DFT results

crystal	system	functional	remark	core-level Zn 2p binding-energy shift (relative to its element's mean in the defect-free film) [eV]
amorphous InGaZnO4	Zn atom (with a share of the trapped electrons; neighbours O at 2.02, 2.02 and 2.03 Å; nearest metal In at 2.50 Å; 5.41 Å from the defect) at an O vacancy holding one H (charge -1; as H on metal; the missing O was bonded to 1 In and 3 Zn; nearest metals Zn at 1.7 Å, Zn at 1.9 Å, Zn at 2.6 Å, In at 3.1 Å and Ga at 3.3 Å)	HSE06 ΔSCF on r2SCAN geometries	not checked against measurements; a learned potential made the glass; metals trap two of the electrons, and in HSE06 such forms are almost never as stable as charge +1; without the cell's charged background, about 0.2 eV higher per unit of positive charge	0.19